- MnFePt2 in Pmmm, No. 47: r2SCAN energy of formation -0.54 eV per atom
- FeB2 in P6/mmm, No. 191: r2SCAN energy of formation -0.02 eV per atom